First-principles data

Compound; Symmetry; System; Method; Remark; E_form [eV]
tetragonal ScPd14Zn; P4/mmm; neutral palladium vacancy (site 3 of 5), 32-atom cell, chemical potentials of the pure elements; HSE06; doubtful: it includes the strain energy of another functional's geometry; 1.47
rhombohedral CaIrGaAl; R3m; neutral aluminum vacancy, 52-atom cell, chemical potentials of the pure elements; PET-MAD-S 1.6 (machine-learned potential); -; 2.11
TaWC; P-3m1; neutral C vacancy (next to 6 Ta), 48-atom cell, from the pure elements; HSE06; doubtful: it includes the strain energy of another functional's geometry; 3.51
trigonal Pt3SeS3Te2; P3m1; neutral tellurium vacancy (site 2 of 2), 36-atom cell, chemical potentials of the pure elements; SG4; doubtful: it includes the strain energy of another functional's geometry; 1.65
monoclinic YScAl2N4; P2/m; neutral yttrium vacancy, 32-atom cell, chemical potentials of the pure elements; PBEsol; -; 7.97
monoclinic Rb2PdHg2Cl8; C2/m; neutral mercury antisite on the rubidium site, 26-atom cell, chemical potentials of the pure elements; PBEsol; -; 4.28
rhombohedral PbBi2S4; R-3m; neutral lead antisite on the bismuth site, 28-atom cell, chemical potentials of the pure elements; optB86b-vdW; doubtful: it includes the strain energy of another functional's geometry; 0.44
trigonal HfTa5N6; P-3m1; neutral nitrogen vacancy (site 1 of 3), 48-atom cell, chemical potentials of the pure elements; PET-OMAD-S (machine-learned potential); -; 2.99
HfZr2TiO8; C2/m; neutral Ti-on-Zr antisite, 36-atom cell, from the pure elements; MACE-MPA-0+D3(BJ) (machine-learned potential); -; 0.93
ScPt2Zn3; P6/mmm; neutral Sc-on-Zn antisite, 36-atom cell, from the pure elements; SCAN+rVV10; doubtful: it includes the strain energy of another functional's geometry; -0.61
TaNi; P4/mmm; neutral C interstitial, 32-atom cell, Ni-rich; PET-OMat-S (machine-learned potential); -; 0.72
HfSn2S3Se3; -; neutral tin antisite on the selenium site (next to 2 Hf and 1 Sn) in a sheet, 27-atom cell, chemical potentials of the pure elements; SevenNet-l3i5 (machine-learned potential); -; 1.45
hexagonal BaAu3Ga2; P6/mmm; neutral gallium vacancy, 36-atom cell, chemical potentials of the pure elements; PET-MAD-S 1.6 (machine-learned potential); -; 0.88
tetragonal Nb2Ru3Al; P4/mmm; neutral niobium antisite on the ruthenium site (8-fold site), 24-atom cell, chemical potentials of the pure elements; r²SCAN; -; -0.26
TaMoSe3Te; Pmm2; neutral Mo vacancy (next to 4 Se and 2 Te), 24-atom cell, from the pure elements; rVV10; doubtful: the cells may differ in a second way, such as a distortion that only some of them made, so their differences needn't come from the stated change; 2.29
cubic Pd3Ag2S; P4132; neutral sulfur antisite on the palladium site, 24-atom cell, chemical potentials of the pure elements; MS-PBEl; doubtful: it includes the strain energy of another functional's geometry; 1.58
orthorhombic Sc4Ga3Ge; Pmm2; neutral scandium vacancy (next to 5 Ga and 2 Ge), 32-atom cell, chemical potentials of the pure elements; r²SCAN+rVV10; -; 3.21
BaH2Cu3V2O10; C2/m; neutral V-on-Cu antisite (2-fold site), 36-atom cell, from the pure elements; PBEsol; not the ground state; -4.41
monoclinic Mg5VO6; C2/m; neutral magnesium vacancy (site 1 of 3), 36-atom cell, chemical potentials of the pure elements; PBEsol; -; 1.21
tetragonal Ta2Nb5Rh; I4/mmm; neutral rhodium antisite on the niobium site (next to 2 Nb, 2 Rh and 4 Ta), 32-atom cell, chemical potentials of the pure elements; r²SCAN+SOC; doubtful: it includes the strain energy of another functional's geometry; -0.53
tetragonal Sr2Ni4SnSb3; P-4m2; neutral nickel antisite on the antimony site (4-fold site), 30-atom cell, chemical potentials of the pure elements; HSE06; doubtful: it includes the strain energy of another functional's geometry; 1.86
tetragonal Ru2IrSi3; P4/mmm; neutral ruthenium vacancy, 24-atom cell, chemical potentials of the pure elements; HSE06; doubtful: it includes the strain energy of another functional's geometry; 1.87
SmBi2O4Br; P4/mmm; neutral H interstitial, 32-atom cell, from the pure elements; PBEsol; -; 0.19
tetragonal RbCuC2; P42/mmc; neutral rubidium interstitial, 32-atom cell, chemical potentials of the pure elements; MACE-MPA-0 (machine-learned potential); -; -0.09